Computed values

K₃La₃S₃Te₂Se (space group Cm, no. 8) by r2SCAN (remark: without LO-TO splitting) => maximum zone-center phonon frequency (no LO-TO splitting) 214 cm^-1
Cs₄AuBr₂Cl (space group P2/m, no. 10) by PBEsol => enthalpy of formation -1.48 eV atom⁻¹
WZrTe₄ (space group R3m, no. 160) by r2SCAN => average DOS within approximately ±0.2 eV of the Fermi level 0.232 states/eV per atom
ordered Mg₀.₂₅Zn₀.₇₅F₂ (space group Immm, no. 71) by r²SCAN+D4 => volume 11.3 Å^3/atom
CdHg3Se3Te (space group Cm) by PBEsol => enthalpy of formation -0.25 eV atom⁻¹
ZrTiIr (space group Imma, no. 74) by PBEsol => ρ(300 K) 35.9 μΩ·cm
Ti₄Se₅ (space group I4/m, no. 87) by LDA => enthalpy of formation -1.17 eV atom⁻¹
In₂Se₂BrI (space group Cm, no. 8) by r²SCAN+D4 => volume 33.4 Å^3/atom